Computed values

Q: What does LAK ΔSCF on r2SCAN geometries give for a Zn atom (neighbours O at 1.90, 1.93, 1.94 and 2.05 Å; nearest metal Zn at 2.81 Å; 3.14 Å from the defect) at interstitial H (charge +1; as a hydroxyl; nearest metals Zn at 2.3 Å, Zn at 2.5 Å, In at 2.7 Å, Zn at 2.7 Å and In at 2.9 Å) in amorphous In-Zn mixed oxide with a molar In-to-Zn ratio of 1:1 (remark: not checked against measurements; a learned potential made the glass; includes a lasting rearrangement of the glass; without the cell's charged background, about 0.2 eV higher per unit of positive charge)?
A: The Zn 2p BE shift vs. mean Zn BE of the defect-free film is 0.16 eV.

Task: estimate the transition-state theory on optB88-vdW//r2SCAN+rVV10 (no better than guessing on published processes) result for the initial uptake of Mo(CO)6 after the inhibitor (dimethylamino)trimethylsilane (100 Pa; a layer with a one-molecule gap in each cell wherever it stays) on clean W(110) vs. a-Si₃N₄ bearing 4.3 NH₂/nm² and 4.3 NH/nm² (gas-phase precursor at a pressure of 10 Pa) (remark: r2SCAN+rVV10 missed its lab check on sticking probabilities; first steps on ideal surfaces, not a film's selectivity; one patch of a glass that a learned potential made; the slab has a lower form; this approach missed its lab check on selectivity; uptake on W(110) may be too high).
Answer: log10 of the relative uptake rate on W(110) versus Si₃N₄ at 150 °C 10.4, log10 of the relative uptake rate on W(110) versus Si₃N₄ at 250 °C 9.2 and log10 of the relative uptake rate on W(110) versus Si₃N₄ at 350 °C 8.4

Task: estimate the ωB97M-V//ωB97X-D3(BJ) result for gaseous Sc(NH2) (name: amidoscandium).
Answer: 2S+1 (ground state) 1

Task: estimate the DFT-r2SCAN result for Asᵢ in 3C-silicon carbide (most stable configuration on the diffusion path) (remark: a rival form or path lies close; not checked against measurements).
Answer: lowest principal elastic dipole moment at charge +1 and EF = Ev (positive sign: defect expands the lattice) 32.6 eV, P2 (principal elastic dipole components ordered P1 ≤ P2 ≤ P3, positive = expansive), q = +1, EF = E_VBM 35.5 eV and P1 in the +1 charge state for EF = Ev (elastic dipole principal values ordered P1 ≥ P2 ≥ P3, positive for dilatation of the crystal) 50.9 eV

Q: What does HSE06 on r2SCAN+rVV10 geometries give for the polar Pca2₁ phase of Hf₀.₅Zr₀.₅O₂ with 6.25 cat.% Al and compensating vacancies on 1.56% of O sites ((111) film, equibiaxial strain -1%, one SQS realization, cell contents Hf₁₅Zr₁₅Al₂O₆₃) (remark: not checked against measurements)?
A: The computed band gap Eg (counting any defect levels) is 5.24 eV.

Q: What does optB88-vdW//rev-vdW-DF2 give for CH₃CH₂CH(ads) → CH₃CH₂C(ads) + H(ads) on Si-terminated tetragonal MoSi₂(112) (remark: the same calculation in rev-vdW-DF2 missed its lab check)?
A: The ETS − EIS, with the adsorbed reactant as initial state is 0.76 eV.

Q: What does PBE0-D3(BJ)//ωB97X-D3(BJ) give for the gas-phase dissociative electron attachment e⁻ + Si(NMe2)2(OMe) → Si(NMe2)2 + OCH3⁻ (remark: not checked against measurements)?
A: The thermodynamic energy threshold E_thr at 0 K is 1.48 eV.

Task: estimate the DFT-PBEsol result for the band of the antisymmetric Zr-Cl stretch of Cl bonded to Zr (one mode per cell) at the reacting site after the step Hf-O-H* + ZrCl4 → Hf-O-ZrCl3* + HCl (earlier: HfCl4 binds at O-H and loses Cl as HCl, then H2O replaces the grafted group's Cl with OH, releasing HCl (three times)) on (101)-oriented alpha-cristobalite SiO₂ with 4.9 Q3 Si-OH surface sites per nm² (simulation cell of 1.6 nm²) (remark: such values missed their lab check in r2SCAN+rVV10; the product may have lower forms).
Answer: harmonic frequency ω 408 cm^-1

Task: estimate the BEEF-vdW on rev-vdW-DF2 geometries result for an ordered monolayer of the alkyne C12H5F17 (Si-H* + R-C≡CH → Si-CH=CHR*, R = 1H,1H,2H,2H-perfluorodecyl) on Si(111), with one H on each top Si atom (2.61 molecules per nm², 1 per cell) (remark: not checked against measurements).
Answer: grafting energy per molecule from the vapour onto the ungrafted surface (favourable when negative) -2.70 eV

Q: What does r2SCAN+rVV10//rev-vdW-DF2 give for the elementary step cyclo[CH₂CH₂CH₂CH₂CH]* → cyclo[CH₂CH₂CH₂CHCH]* + H* on the Ni(111) surface (remark: not checked against measurements)?
A: The reaction energy with each species adsorbed separately is -0.48 eV.

Q: What does r2SCAN ΔSCF on r2SCAN+rVV10 geometries give for a C atom (in CHO; bonded to H and O, and to O of the surface) of reacted HCHO (split into CHO (on Ir and O) and H (on Ir)) on Ir(111)-(2×2)-O (θ = 1/4, fcc sites) (areal coverage of 0.98 per square nanometer) (remark: not checked against measurements; other products may be lower)?
A: The C 1s core-level shift with respect to gaseous HCHO (its C bound to 2 H and O) after addition of the adsorbate-free surface work function is -1.94 eV, the initial-state part of the C 1s shift (relative to C bonded to 2 H and O in gaseous HCHO, after adding the adsorbate-free surface's work function) is 2.02 eV and the final-state (screening) part of the C 1s shift (relative to C bonded to 2 H and O in gaseous HCHO, after adding the adsorbate-free surface's work function) is -3.96 eV.

Task: estimate the DFT-r2SCAN result for an In atom (bonded to 5 O; 2.34 Å from the defect) at an O vacancy (charge +2; the missing O was bonded to 4 In; nearest metals In at 2.2 Å, In at 2.3 Å, In at 2.3 Å, In at 2.7 Å and In at 3.6 Å) in non-crystalline In₂O₃ (remark: not checked against measurements; a learned potential made the glass; includes a lasting rearrangement of the glass; without the cell's charged background, about 0.2 eV higher per unit of positive charge; with the core hole its sign may differ).
Answer: In 1s binding energy shift without final-state effects, relative to the In average in the defect-free film 0.29 eV and initial-state contribution to the In 1s binding energy shift, referenced to the same atom with no defect present 0.15 eV

Q: What does scalar-relativistic Hartree-Fock give for a single gas-phase pair of neutral Ni atoms (lowest electronic state found, relative to the separated-atom limit) (remark: not checked against measurements)?
A: The pair potential V(r) at r = 0.6 Å is 624.6 eV, the pair potential V(r) at r = 0.7 Å is 355.8 eV, the pair potential V(r) at r = 0.8 Å is 216.3 eV, the pair potential V(r) at r = 0.9 Å is 132.1 eV, the pair potential V(r) at r = 1 Å is 81.83 eV and the pair potential V(r) at r = 1.1 Å is 52.47 eV.

Task: estimate the r2SCAN+rVV10 result for a free-standing (110) film of 8 cation layers cut from monoclinic (P21/c) HfO2 (with 1 HF taken up on each face per 38 Å² cell) (remark: the same calculation in HSE06 missed its lab check; sensitive to the arrangement of H; the k-mesh can miss a band edge).
Answer: ionisation potential from the bulk valence band maximum averaged over the two faces 7.75 eV

Q: What does HISS give for near-interfacial V_O in an amorphous HfO₂/In₃GaZn₂O₈ bilayer, both layers amorphous (2.9 Å into the amorphous In3GaZn2O8 from interface 1, total charge +1, reaction: H in the O vacancy → the vacancy + H on a nearby anion) (remark: one path at one site in one model; not checked against measurements)?
A: The forward energy barrier is 1.40 eV.

Task: estimate the transition-state theory on r2SCAN+rVV10 result for the reaction O-[C4H12NSi]* + HfCl4 → O-HfCl3* + [C4H12NSi]Cl at a full inhibitor layer of bis(dimethylamino)dimethylsilane (bound by SiMe2(NMe2)2 + H* → SiC4H12N* + C2H7N; 2.0 per nm²), less one molecule per cell, on β-Si3N4(0001) with 6.0 OH and 6.0 NH per nm² (1.50 nm² cell, gas at 10 Pa) (remark: not checked against measurements; the slab has a lower form; with estimated vibrations).
Answer: common logarithm of the net per-site reaction rate in s⁻¹ at 150 °C, competition from other reactions ignored -30.8, common logarithm of the net per-site reaction rate in s⁻¹ at 250 °C, competition from other reactions ignored -22.4 and common logarithm of the net per-site reaction rate in s⁻¹ at 350 °C, competition from other reactions ignored -17.5